DFT results

When NH₃-assisted hydrolysis of the Si–O bond in Si(CH₃)₃-OSiH₃ (a low-k organosilicate cluster model) in aqueous solution (3 additional explicit water molecules, 1 M etchant, associative pathway, not the lowest path found) is calculated with LC-ωPBE-D3(BJ)/SMD//B3LYP-D4 (remark: this method missed its lab check), the Gibbs energy barrier at 25 °C (largest rise from the reactants or any minimum reached first) is 96.3 kJ/mol.

We ran ωB97M-V/SMD//B3LYP-D4 on aqueous-phase Si–O bond scission in the SiO₂ model cluster Si(OH)F₂-OSiH₃ by H2O with the assistance of ethylenediamine (EDA) (3 additional explicit water molecules, 1 M etchant, associative pathway, not the lowest path found) (remark: this method missed its lab check) and found that its Gibbs energy barrier at 25 °C (largest rise from the reactants or any minimum reached first) is 53.9 kJ/mol.

We ran LC-ωPBE-D3(BJ)/SMD//B3LYP-D4 on the aqueous cleavage of the Si-O bond of Si(CH3)2(CH2OC(O)(C(CH3)(=CH2)))-OCH3 by acid hydrolysis with H3O⁺ (plus 3 explicit H2O, etchant conc. 1 M, proceeding associatively) (remark: this method missed its lab check) and found that its Gibbs energy barrier at 25 °C (largest rise from the reactants or any minimum reached first) is 60.6 kJ/mol and its log10 of the Eyring rate per bond in s⁻¹ (25 °C, 1 mol/L of etchant) is 2.2.

We ran PBE0-D3(BJ)/SMD//B3LYP-D4 on the aqueous oxidation of the In-As bond of InCl2(H2O)-AsH2 (a cluster model of InAs) by Br2 (3 further explicit waters, etchant at 1 mol/L, an alternative to the lowest path found, multistep oxidation) (remark: this method missed its lab check; rough, as a constrained structure stands in for a saddle; the vibrations don't confirm a saddle; the metal has fewer neighbors than in many solids, so may react far more easily than its film; the metal may hold too few waters; ωB97M-V's barriers on metals are below measured ones) and found that its Gibbs energy barrier at 25 °C (largest rise from the reactants or any minimum reached first) is 15.0 kJ/mol.

When aqueous Si-N scission of Si(NH₂)₃-NH₂ (SiN cluster model) by 2 HF (associative mechanism, 3 additional explicit waters, preformed etchant complex at 1 mol/L) is calculated with DLPNO-CCSD(T)/CBS//B3LYP-D4 plus ωB97M-V/SMD solvation (remark: this method missed its lab check; ωB97M-V's Si-N barriers are far below those from measured etch rates), the Gibbs energy barrier at 25 °C (largest rise from the reactants or any minimum reached first) is 44.1 kJ/mol and the log10 of the Eyring rate per bond in s⁻¹ (25 °C, 1 mol/L of preassociated etchant) is 5.1.

When aqueous-phase silicon–nitrogen bond hydrolysis assisted by H₃PO₄ in silicon nitride modeled as the Si(NH₂)₂F-N(SiH₃)₂ cluster (3 additional explicit water molecules, 1 M etchant, associative pathway, not the lowest path found) is calculated with r2SCAN-D4/SMD//B3LYP-D4 (remark: this method missed its lab check; ωB97M-V's Si-N barriers are far below those from measured etch rates), the Gibbs energy barrier at 25 °C (largest rise from the reactants or any minimum reached first) is 38.2 kJ/mol.

We ran ωB97M-V/SMD//B3LYP-D4 on neutral hydrolysis of the Si–O bond in SiF₃-OPO(OH)₂ (a cluster model of phosphosilicate glass) in aqueous solution (model with 3 extra explicit waters, reacting associatively in pure water) (remark: this method missed its lab check) and found that its Gibbs energy barrier at 25 °C (largest rise from the reactants or any minimum reached first) is 16.0 kJ/mol and its log10 of the Eyring rate per bond in s⁻¹ (25 °C, in pure water) is 10.0.

We ran LC-ωPBE-D3(BJ)/SMD//B3LYP-D4 on the hydrolysis of the Si–C bond in SiF₃-CH(SiH₃)₂ (a cluster model of SiC or SiCO) by water in aqueous solution (+3 explicit H2O, pure H2O, associative, not the lowest path found) (remark: this method missed its lab check) and found that its Gibbs energy barrier at 25 °C (largest rise from the reactants or any minimum reached first) is 157.6 kJ/mol.

We ran ωB97M-V/C-PCM//B3LYP-D4 on H₃O⁺-assisted In–As bond oxidation by H₂O₂ in aqueous solution for the In(OH)₂(H₂O)-AsH₂ cluster model of InAs (3 further explicit waters, etchant at 1 mol/L, its parts already together, an alternative to the lowest path found, multistep oxidation) (remark: this method missed its lab check; the vibrations don't confirm a saddle; probably too high, as this functional overestimates saddles with a long O-O bond; the metal has fewer neighbors than in many solids, so may react far more easily than its film; the metal may hold too few waters; ωB97M-V's barriers on metals are below measured ones) and found that its Gibbs energy barrier at 25 °C (largest rise from the reactants or any minimum reached first) is 146.2 kJ/mol.

We ran LC-ωPBE-D3(BJ)/SMD//B3LYP-D4 on the aqueous cleavage of the Si-Ge bond of Si(OSiH3)(GeH3)2-GeH3 (a cluster model of SiGe under its native oxide) by water (3 further explicit waters, in pure water, an alternative to the lowest path found, associative path) (remark: this method missed its lab check; ωB97M-V's barriers for Ge and SiGe are far above those from measured etch rates) and found that its Gibbs energy barrier at 25 °C (largest rise from the reactants or any minimum reached first) is 106.1 kJ/mol.

When the aqueous cleavage of the Si-Ge bond of Si(OSiH3)2(GeH3)-GeH3 (a cluster model of SiGe under its native oxide) by F⁻ (plus 3 explicit H2O, etchant conc. 1 M, proceeding associatively) is calculated with r2SCAN-D4/SMD//B3LYP-D4 (remark: this method missed its lab check; rough, as its top isn't a saddle; ωB97M-V's barriers for Ge and SiGe are far above those from measured etch rates), the Gibbs energy barrier at 25 °C (largest rise from the reactants or any minimum reached first) is 40.5 kJ/mol and the log10 of the Eyring rate per bond in s⁻¹ (25 °C, 1 mol/L of etchant) is 5.7.

We ran r2SCAN-D4/SMD//B3LYP-D4 on Si–O bond scission by water in the low-k SiOCH cluster model Si(CH₃)₂(OH)–OSi(OH)₃ under aqueous conditions (3 further explicit waters, in pure water, a second alternative to the lowest path found, associative path) (remark: this method missed its lab check) and found that its Gibbs energy barrier at 25 °C (largest rise from the reactants or any minimum reached first) is 138.4 kJ/mol.

We ran PBE0-D3(BJ)/SMD//B3LYP-D4 on the hydrolysis of the Ge-Ge bond in GeF₃-GeH₃ (a cluster model of germanium) in aqueous solution (3 further explicit waters, in pure water, a second alternative to the lowest path found, associative path) (remark: this method missed its lab check; rough, as a constrained structure stands in for a saddle; ωB97M-V's barriers for Ge and SiGe are far above those from measured etch rates) and found that its Gibbs energy barrier at 25 °C (largest rise from the reactants or any minimum reached first) is 191.5 kJ/mol.

We ran PBE0-D3(BJ)/SMD//B3LYP-D4 on the aqueous cleavage of the Si-O bond of Si(CH3)(OH)2-OH (a cluster model of a low-k organosilicate) by F⁻ (3 further explicit waters, etchant at 1 mol/L, associative path) (remark: this method missed its lab check) and found that its Gibbs energy barrier at 25 °C (largest rise from the reactants or any minimum reached first) is 84.5 kJ/mol and its log10 of the Eyring rate per bond in s⁻¹ (25 °C, 1 mol/L of etchant) is -2.0.

We ran r2SCAN-D4/SMD//B3LYP-D4 on the aqueous-phase reaction of HF₂⁻ with Ge(GeH₃)(OH)₂-GeH₃ (Ge cluster model) that breaks the Ge-Ge bond (3 additional explicit waters, etchant concentration 1 mol/L, direct mechanism with no adduct formation, alternative to the lowest-energy path located) (remark: this method missed its lab check; ωB97M-V's barriers for Ge and SiGe are far above those from measured etch rates) and found that its Gibbs energy barrier at 25 °C (largest rise from the reactants or any minimum reached first) is 128.4 kJ/mol.

When the breaking of the Ta-O bond in a cluster model of Ta₂O₅, TaO(OH)₂-OTaO(OH)₂, on reaction with H₂PO₄⁻ in the aqueous phase (pathway with the entering group first bound to the metal, at 1 M etchant with 3 more explicit waters) is calculated with ωB97M-V/SMD//B3LYP-D4 (remark: this method missed its lab check; rough, as its top isn't a saddle; the metal has fewer neighbors than in many solids, so may react far more easily than its film; the metal may hold too few waters; ωB97M-V's barriers on metals are below measured ones; forms with a further bridge, which can be much lower, were left out), the Gibbs energy barrier at 25 °C (largest rise from the reactants or any minimum reached first) is 56.7 kJ/mol and the log10 of the Eyring rate per bond in s⁻¹ (25 °C, 1 mol/L of etchant) is 2.9.